First-principles data

a-InZnO (In:Zn = 1:3), O atom (bonded to 5 Zn; to 4 Zn without the defect; 2.84 Å from the defect) at interstitial H (charge -1; as H on metal; nearest metals Zn at 1.7 Å, Zn at 1.7 Å, Zn at 2.6 Å, Zn at 2.6 Å and Zn at 2.7 Å) / DFT-r2SCAN (remark: such values missed their lab check; a learned potential made the glass; usually not the lowest form at this charge; the sign means little, as η is near 1) / ¹⁷O NMR quadrupolar coupling parameter C_Q 1.88 MHz / EFG tensor asymmetry 0.90
two-atom system of uncharged Na and Zr in free space, lowest electronic state found, relative to the separated-atom limit / scalar-relativistic r2SCAN (remark: not checked against measurements) / energy relative to the separated atoms at R = 0.5 Å 911.0 eV / energy relative to the separated atoms at R = 0.6 Å 512.2 eV / energy relative to the separated atoms at R = 0.7 Å 297.9 eV
α-quartz SiO2 [P3221, No. 154], Mg at the Si position, charge -1, spin 1/2, about C1 symmetry, nucleus: Mg with 4 O at 1.84 to 2.01 Å, part of the defect, 2.01 Å from the atom with the most spin / DFT-HSE06 (remark: HSE06, which gave the structure, may spread the hole too far; the isotropic part lacks core polarization) / ²⁵Mg principal hyperfine coupling constant of smallest magnitude 2.55 MHz / magnesium-25 hyperfine interaction along the principal axis of second-strongest coupling 3.11 MHz / magnesium-25 hyperfine interaction along the principal axis of strongest coupling 3.22 MHz
(2×2)-O/Ru(0001) (0.25 ML, hcp hollow), C atom (bonded to 3 H and C) of intact adsorbed butanal, θ = 0.99 nm⁻² / r2SCAN ΔSCF on r2SCAN+rVV10 geometries (remark: not checked against measurements) / core-level C 1s binding-energy shift (relative to C bonded to 3 H and C in gaseous butanal, after adding the adsorbate-free surface's work function) -1.05 eV / initial-state part of the C 1s shift (relative to C bonded to 3 H and C in gaseous butanal, after adding the adsorbate-free surface's work function) 0.76 eV / final-state (screening) part of the C 1s shift (relative to C bonded to 3 H and C in gaseous butanal, after adding the adsorbate-free surface's work function) -1.81 eV
unsupported (111) nanosheet comprising 8 cationic layers of orthorhombic Pca21-ZrO2, P along [001], double-sided H2O adsorption (4 per face) with 1 H⁺ removed at P+ and re-adsorbed at P−, all per 46 Å² cell / r2SCAN+rVV10 (remark: not checked against measurements) / CN_eff (cation layer 1 from the polarization's positive face) 6.9 / CN_eff (cation layer 2 from the polarization's positive face) 6.7 / CN_eff (cation layer 3 from the polarization's positive face) 6.8 / CN_eff (cation layer 4 from the polarization's positive face) 6.8 / CN_eff (cation layer 5 from the polarization's positive face) 6.8 / CN_eff (cation layer 6 from the polarization's positive face) 6.8
the reaction cyclo[C(CH2CH3)(SiI2)CHCHCHCH]* → cyclo[C(CH2CH3)(SiI)CHCHCHCH]* + I* on Si-terminated NiSi2(111) / optB88-vdW//rev-vdW-DF2 (remark: the same calculation in rev-vdW-DF2 missed its lab check) / activation energy from the adsorbed reactant 0.45 eV
a-InZnO (In:Zn = 1:2), O atom (neighbours In at 2.11 Å (which has 5 O), In at 2.14 Å (6 O), In at 2.14 Å (6 O), In at 2.27 Å (5 O)), quenched structure 2, no defects / r2SCAN ΔSCF (remark: not checked against measurements; a learned potential made the glass) / O 1s XPS binding energy shift vs. the mean over O atoms in the defect-free film 0.14 eV
gas-phase reaction InBr3(NCMe) → InBr3 + MeCN, NCMe: acetonitrile / a collision-limit estimate on CCSD(T)//PBE0-D3(BJ) (remark: not checked against measurements) / upper limit of log10 k∞ (k∞ in s⁻¹) at 200 °C 8.1 / upper limit of log10 k∞ (k∞ in s⁻¹) at 300 °C 9.7 / upper limit of log10 k∞ (k∞ in s⁻¹) at 400 °C 10.8